Computed values

| Formula | Symmetry | System | Theory | Ionization potential [eV] |
|---|---|---|---|---|
| ZrO2 | P42/nmc | (100) surface, 16.3 Å film | DFT (r2SCAN) | 5.85 |